First-principles data

Q: What does r2SCAN shifted to the HSE06 gap give for MgMnPa2O8 (space group C2)?
A: The index of refraction at 589 nm for light polarized 12° from the c-axis is 2.43, the index of refraction at 589 nm along a principal axis tilted 3° from b is 2.43 and the refractive index at 589 nm in a direction 27° from the a axis is 2.54.

Task: estimate the r2SCAN result for RuPdAcO6 (space group P-31c).
Answer: calculated band gap 1.2 eV

Task: estimate the r2SCAN result for NiCa (space group Cmcm).
Answer: density of states at the Fermi level 0.50 per eV per atom

Q: What does r2SCAN give for ZrAu4Al2 (space group Pnma)?
A: The 4d orbital population per Zr atom (occupied states) is 3.1, the mean energy of the filled zirconium 4d states measured from the Fermi level is -2.41 eV, the 5d orbital population per Au atom (occupied states) is 9.6, the mean energy of the filled gold 5d states measured from the Fermi level is -5.35 eV, the 3p orbital population per Al atom (occupied states) is 2.6 and the mean energy of the filled aluminum 3p states measured from the Fermi level is -3.96 eV.

Task: estimate the r2SCAN+rVV10 result for GdTeCl (space group P4/nmm).
Answer: average Bader charge of Gd 1.87 e, average Bader charge of Te -1.10 e and average Bader charge of Cl -0.77 e

Q: What does r2SCAN give for SnAlMg14 (space group Amm2)?
A: The ⟨V_Bader⟩(Mg) is 15.2 Å^3, the ⟨V_Bader⟩(Al) is 49.0 Å^3 and the ⟨V_Bader⟩(Sn) is 48.7 Å^3.

Task: estimate the r2SCAN+rVV10 shifted to the HSE06 gap result for SeF (space group P1).
Answer: photon energy at which the direct absorption coefficient reaches 1 μm⁻¹ 2.83 eV, calculated optical absorption onset relative to E_g 0.04 eV, photon energy at which the direct absorption coefficient reaches 10 μm⁻¹ 2.87 eV, α_direct at λ = 589 nm 0.00 per μm and ideal solar cell efficiency for a 0.5 μm thick absorber with direct absorption only 6.5 %

Q: What does r2SCAN give for K2PuB2O6 (space group R-3m)?
A: The in-plane (ab) hole effective mass is 1.5 m₀.

Task: estimate the r2SCAN result for InPtYb (space group P-62m).
Answer: 5d orbital population per Yb atom (occupied states) 1.8, mean energy of the filled ytterbium 5d states measured from the Fermi level -3.39 eV, 4f orbital population per Yb atom (occupied states) 13.7, mean energy of the filled ytterbium 4f states measured from the Fermi level -0.35 eV, 5d orbital population per Pt atom (occupied states) 9.0 and mean energy of the filled platinum 5d states measured from the Fermi level -3.36 eV

Task: estimate the r2SCAN+U+rVV10 result for Co2BiTlCl8 (space group R-3).
Answer: E(VB) − E(VB−1) in the spin channel of the valence-band maximum 0.04 eV

Task: estimate the r2SCAN+U result for CeMo3B4O12 (space group R32).
Answer: formation energy from the elements -2.6 eV/atom

Q: What does r2SCAN give for Hf2ZrPd3 (space group P4/mmm)?
A: The width of the hyperbolic frequency range is 0.00 eV and the interband ε_2 averaged over 800–2500 nm is 43.